Computed values

Within harmonic transition-state theory on RPBE//rev-vdW-DF2, the elementary step Al(CH3)Cl2* + * → AlCl2* + CH3* on Al-terminated RuAl(100) is found to have a lg(k_fwd/s⁻¹) at 200 °C of 3.9, a lg(k_fwd/s⁻¹) at 300 °C of 5.5, a lg(k_fwd/s⁻¹) at 400 °C of 6.6, a base-10 logarithm of the per-site reverse rate constant in s⁻¹ at 300 °C and unit coverages of 9.6 and a log10 of the reaction probability per gas-surface collision at 300 °C of -1.0. the reaction CH3NCH2O* + O* → CH3NCHO* + OH* on Cu(111) was studied in harmonic transition-state theory on r2SCAN+rVV10//rev-vdW-DF2 (remark: the same calculation in rev-vdW-DF2 missed its lab check on barriers), where its base-10 logarithm of the per-site forward rate constant in s⁻¹ at 200 °C and unit coverages equals 5.2, its base-10 logarithm of the per-site forward rate constant in s⁻¹ at 300 °C and unit coverages equals 6.7, its base-10 logarithm of the per-site forward rate constant in s⁻¹ at 400 °C and unit coverages equals 7.7 and its base-10 logarithm of the per-site reverse rate constant in s⁻¹ at 300 °C and unit coverages equals -5.8. the reaction Mo((CH3)3CN)2(N(CH3)2)2* → Mo((CH3)3CN)2(N(CH3)2)* + N(CH3)2* on Mo(110) precovered with 24.0 B per nm² (surface cell area 1.75 nm²) was studied in harmonic transition-state theory on r2SCAN+rVV10//rev-vdW-DF2 (remark: the same calculation in rev-vdW-DF2 missed its lab check on clean surfaces' barriers; the search may have missed a lower arrangement of the layer; may be too fast, as any rise to the separated fragments isn't counted), where its lg(k_fwd/s⁻¹) at 200 °C equals 7.8, its lg(k_fwd/s⁻¹) at 300 °C equals 8.7, its lg(k_fwd/s⁻¹) at 400 °C equals 9.4 and its log10 of the reaction probability per gas-surface collision at 300 °C equals 0.0. Within harmonic transition-state theory on RPBE//rev-vdW-DF2, the reaction Pt(MeCp)(CH3)3* → Pt(CH3)3* + (MeCp)* on Pt(111) (remark: the reactant is unbound in this method, so this means little) is found to have a lg(k_fwd/s⁻¹) at 200 °C of 6.4, a lg(k_fwd/s⁻¹) at 300 °C of 7.5 and a lg(k_fwd/s⁻¹) at 400 °C of 8.3. the reaction Rh(cod)(Cp)* → Rh(cod)* + (Cp)* on Rh(111) precovered with 5.1 H per nm² (1.57 nm² cell, cod: 1,5-cyclooctadiene) was studied in harmonic transition-state theory on r2SCAN+rVV10//rev-vdW-DF2 (remark: the same calculation in rev-vdW-DF2 missed its lab check on clean surfaces' barriers; the path may rise further; only an estimate, as no saddle converged; the slab's lower magnetic state isn't used; may be too fast, as any rise to the separated fragments isn't counted), where its lg(k_fwd/s⁻¹) at 200 °C equals 7.0, its lg(k_fwd/s⁻¹) at 300 °C equals 7.9 and its lg(k_fwd/s⁻¹) at 400 °C equals 8.6. C2H2* → 2 CH* on O-precovered Ru(0001) (3.9 O/nm²) (surface cell area 1.02 nm²) was studied in harmonic transition-state theory on optB88-vdW//rev-vdW-DF2 (remark: the same calculation in rev-vdW-DF2 missed its lab check on clean surfaces' barriers), where its lg(k_fwd/s⁻¹) at 200 °C equals 3.8, its lg(k_fwd/s⁻¹) at 300 °C equals 5.4, its lg(k_fwd/s⁻¹) at 400 °C equals 6.5 and its base-10 logarithm of the per-site reverse rate constant in s⁻¹ at 300 °C and unit coverages equals 5.4. IrO_ads → Ir_ads + O_ads on the (211) surface of iridium was studied in harmonic transition-state theory on optB88-vdW//rev-vdW-DF2 (remark: the same calculation in rev-vdW-DF2 missed its lab check on barriers; the barrier may be too low, as DFT didn't follow the whole path), where its lg(k_fwd/s⁻¹) at 200 °C equals 0.9, its lg(k_fwd/s⁻¹) at 300 °C equals 2.9, its lg(k_fwd/s⁻¹) at 400 °C equals 4.3 and its base-10 logarithm of the per-site reverse rate constant in s⁻¹ at 300 °C and unit coverages equals 3.9. Within harmonic transition-state theory on RPBE//rev-vdW-DF2, the reaction CH3NH2* → CH3NH* + H* on Co(0001) is found to have a lg(k_fwd/s⁻¹) at 200 °C of 0.7, a lg(k_fwd/s⁻¹) at 300 °C of 2.9, a lg(k_fwd/s⁻¹) at 400 °C of 4.4, a base-10 logarithm of the per-site reverse rate constant in s⁻¹ at 300 °C and unit coverages of 3.6 and a log10 of the reaction probability per gas-surface collision at 300 °C of -11.0.